Computed values

1. (CH3)2NNH2* + O* -> CH3N(CH2)NH2* + OH* on Mo (110): rev-vdW-DF2 (remark: this method missed its lab check) activation barrier with respect to the separately adsorbed reactants 1.31 eV
2. bare C54-TiSi2(001), reaction HfCl4 → HfCl3* + Cl* at a full inhibitor layer of (dimethylamino)trimethylsilane (bound by SiMe3(NMe2) → SiC3H9* + C2H6N*; 1.3 per nm²), 1.57 nm² cell, gas at 10 Pa: transition-state theory on r²SCAN+rVV10 (remark: not checked against measurements; from a constrained structure, not a true saddle; the inhibitors move aside, over an unknown barrier; the slab has a lower form; the top may be a constrained point on the way into the layer; with estimated vibrations) log10(ν / s⁻¹) of the reaction out of the adsorbed state at 250 °C 13.5, log10[k(250 °C)/s⁻¹] for the adsorbed precursor state reacting 11.0
3. amorphous SiO2 with 4.1 OH per nm², band of the antisymmetric Si-O stretch of O bonded to two Si (the higher in wavenumber of 2 such; one mode per cell) at the reacting site after the step O-H* + O-SiCl3* → (O)2SiCl2* + HCl (earlier: SiCl4 binds at O-H and loses Cl as HCl), 1.5 nm² cell: r²SCAN+rVV10 (remark: not checked against measurements; one small patch, and a learned potential made the glass; the product may have lower forms) infrared intensity per cell for polarization perpendicular to the surface 290 km/mol
4. sinoite (Si2N2O), vacancy–O defect pair (V_N–O_N), charge +1, spin 1/2, about C1 symmetry, nucleus: O with 2 Si at 1.62 to 1.65 Å, 3.94 Å from the atom with the most spin: PBEsol on HSE06 geometries (remark: this charge is never the stable one) isotropic hyperfine interaction with the oxygen-17 nucleus -29.6 MHz, b(¹⁷O) in A∥ = a + 2b -2.83 MHz, ¹⁷O quadrupole coupling constant -5.24 MHz, site spin magnetisation (Voronoi-cell integration) 0.021 electrons
5. In-Ga-Zn oxide (amorphous, 2:1:2 metal atomic ratio), H atom (neighbours Zn at 1.74 Å (which has 4 O), Zn at 1.95 Å (4 O); nearest O at 2.37 and 2.44 Å) with the most spin in its sphere at interstitial H (charge 0; as H on metal; nearest metals Zn at 1.7 Å, Zn at 2.0 Å, In at 3.1 Å, Ga at 3.1 Å and Zn at 3.3 Å): r²SCAN (remark: a learned potential made the glass; the structure isn't a minimum in HSE06; this form is never the stable one in HSE06) ¹H a_iso 738 MHz, A_min(¹H) (hyperfine principal value of smallest magnitude) 737 MHz, intermediate-magnitude principal value of the ¹H hyperfine tensor 737 MHz, A_max(¹H) (hyperfine principal value of largest magnitude) 740 MHz
6. In-Ga-Zn oxide (amorphous, 1:2:1 metal atomic ratio), H atom (neighbours Zn at 1.78 Å (which has 4 O); nearest O at 2.42 and 2.43 Å) with the most spin in its sphere at interstitial H (charge 0; as H on metal; nearest metals Zn at 1.8 Å, Ga at 2.5 Å, Ga at 2.9 Å, Ga at 3.0 Å and Ga at 3.1 Å): HSE06 on r²SCAN geometries (remark: a learned potential made the glass; this form is never the stable one in HSE06) Ns↑ − Ns↓ in the atom's PAW sphere 0.310 electrons
7. Sc-doped wurtzite AlN with Sc on 20.8% of cation sites, stress-free, one quasi-random Al38Sc10N48 cell, single domain: LDA stiffness tensor element c11 336 GPa, stiffness tensor element c12 152 GPa, stiffness tensor element c13 133 GPa, stiffness tensor element c33 255 GPa, stiffness tensor element c44 103 GPa
8. clean (10-10) surface of AlN, C atom (bonded to 3 H and Al, and to Al of the surface) of intact adsorbed AlMe2Cl, coverage 1.08 per nm²: PBEsol ΔSCF on r²SCAN+rVV10 geometries (remark: not checked against measurements; at best metastable, as a reacted form is lower) C 1s binding energy shift relative to C bonded to 3 H and Al in gas-phase AlMe2Cl -0.65 eV
9. H2* → 2 H* on acac-precovered Ru(0001) (1.9 acac/nm²), 1.59 nm² cell, acac: acetylacetonate: RPBE//rev-vdW-DF2 (remark: the clean surface's cell may differ in width) transition-state energy relative to that on the clean surface, both referenced to the gas phase 0.19 eV
10. dissociation of gaseous InHCl⁺ into InH and Cl⁺: ωB97M-V//ωB97X-D3(BJ) (remark: not checked against measurements) dissociation energy (T = 0 K) 8.35 eV
11. Rh-site Ti at the [1-10] symmetric tilt Σ3 (111) grain boundary in CsCl-type RhAl, one solute atom per 0.61 nm²: RPBE (remark: not checked against measurements; the fracture surfaces are metastable) ΔW_sep per solute atom (Rice-Wang), solute at the most stable site of either fracture surface, negative for embrittlement -0.87 eV
12. the aqueous reaction H2O + GeH2(GeH3)2 → GeH4 + GeH2(OH)(GeH3), undissociated molecules at 1 mol/L in pure water, no explicit solvent: ωB97M-V/SMD//B3LYP-D4 (remark: checked against only a few measurements) ΔG of reaction (25 °C) 8.3 kJ mol⁻¹, electronic energy difference ΔEel (products minus reactants) 27.6 kJ mol⁻¹
13. fluorinated monoclinic ZrO2(-111), with 18.0 F per nm², etch step *ZrF4 + *O + HF(g) + HF(g) → *ZrF4-F + *O-H + HF(g) (HF splitting its H-F bond over ZrF4 and O, with a second HF as the proton's relay), at a site with one Zr that starts bonded to O at 1.97, O at 1.99, O at 2.24, F at 2.02, F at 2.07, F at 2.16 and F at 2.36 Å, 1.33 nm² cell: rev-vdW-DF2//r²SCAN+rVV10 (remark: not checked against measurements; the surface is metastable, as it has a lower form) total adsorption energy of the two co-adsorbed reactants (negative for exothermic adsorption) -1.10 eV, reaction energy ΔEr (free reactants → free products) 0.56 eV, reaction energy from separated reactants to adsorbed products 0.09 eV, E_des of the gaseous product 0.46 eV
14. polar o-phase (Pca21) Hf0.5Zr0.5O2 (111) film with 5 layers of metal ions and vacuum on both sides, polar axis c, Hf and Zr in alternate planes, with 4 H2O taken up on each face per 45 Å² cell: r²SCAN+rVV10 (remark: not checked against measurements) mean cation–O bond length for 3-coordinate O on the positively polarized surface 2.11 angstrom, average Bader charge of O_3c on the P+ surface -1.32 e, mean cation–O bond length for 4-coordinate O on the positively polarized surface 2.19 angstrom, average Bader charge of O_4c on the P+ surface -1.34 e, mean M–(μ_1-OH) distance on the P+ side 2.14 angstrom, average QTAIM charge of OH with 1 cation neighbor at the surface with positive polarization charge -0.71 e
15. NiAl-on-NiAl(110) thermal ALD (Al/Ni-terminated starting surface, Ni(CH2CHCH2)2 pulse, then AlI3 pulse, then H2 pulse), doses: 10 Pa for 2 s then 100 Pa for 10 s then 100 Pa for 10 s, with 5 s purges: a mean-field microkinetic model on RPBE//rev-vdW-DF2 (worse than guessing on published processes) (remark: this model missed its lab check; growth from the precursor alone may be false; the model has no sink for the precursor's carbon, so any that stays limits growth; no growth of NiAl; that may be false, as this functional puts deposition too far uphill) net Al deposition per ALD cycle at 400 °C 0.00 atoms/nm², net Ni deposition per ALD cycle at 400 °C 0.00 atoms/nm²
16. bixbyite In2O3, Zn at an interstitial site, with the pure elements as reservoirs: r²SCAN with HSE06 band edges (remark: a lower state may be missing; not checked against measurements) defect formation enthalpy with the Fermi energy at midgap -0.74 eV, stable charge state q at midgap EF 2 e
17. a single Cu adatom on Cu(111), unreacted with the surface: RPBE (remark: the same calculation in r2SCAN+rVV10 missed its lab check) binding energy relative to the free atom (positive = bound) 2.34 eV
18. interstitial H in amorphous In-Ga-Zn oxide (In:Ga:Zn = 3:1:2), mean over samples: r²SCAN (remark: a learned potential made the glass; not checked against measurements; the RPA puts such levels lower in energy) Ec − E(+1/-1) between the ground-state sites of the two charge states (q = -1: hydride only) -1.20 eV
19. pristine (0001) facet of α-phase Al2O3, surface Al atom (bonded to 3 O, and to F of the adsorbate; 0.3 Å above the adsorbate-free surface's top heavy atom) beside intact adsorbed XeF2, coverage 0.73 per nm²: PBEsol ΔSCF on r²SCAN+rVV10 geometries (remark: its lab check passed, but had no case like this; its calibration, in a metal, may not carry over; at best metastable, as a reacted form is lower) Al 2p3/2 binding energy (referenced to the vacuum level of the adsorbate-free surface, calibrated to one measured line) 78.44 eV
20. a-Si3N4, reaction Si-N + H2S → Si-SH + H-N of one molecule with one Si-N bond, at one 1.82 Å bond picked for a low transition state, with the attacked Si bonded to 4 N, and the leaving N to 3 Si at angles of 90° and 134° to the bond: PBE0-D3(BJ) on r²SCAN+rVV10 geometries (remark: a learned potential made the glass; the highest of 2 saddles) calculated Eg(Γ) at the transition state 5.28 eV
21. Pt in Fm-3m, free-standing 0.93 nm diameter [111] nanowire, 31 atoms per repeat: RPBE on rescaled PBEsol geometries (remark: this method missed its lab check on elements' work functions) work function Φ 5.20 eV
22. gas-phase DEA pathway of CuCl(CO) with CuCl⁻ as the ionic fragment and CO as the neutral fragment: r²SCAN-D4//ωB97X-D3(BJ) (remark: not checked against measurements) thermochemical threshold at 0 K 0.70 eV
23. MgO, B incorporated on the Mg sublattice, in its lowest form at each charge: r²SCAN (remark: the supercell may bias an open shell's anisotropy; not checked against measurements) biaxial strain coefficient of the formation energy, (001) plane, tensile strain positive, charge state q = 0 -34 meV/%, minimum ∂E_form/∂ε over orientations, uniaxial tension along [110] with lateral relaxation, charge state 0 -48 meV/%, dE_f/dε for uniaxial stress ∥ [110] (ε > 0 in tension, q = 0, max. over orientations) 15 meV/%
24. gas-phase dissociation SbMe2(SMe)⁻ → SbMe2 + SMe⁻: ωB97M-V//ωB97X-D3(BJ) (remark: not checked against measurements) dissociation energy (T = 0 K) 0.76 eV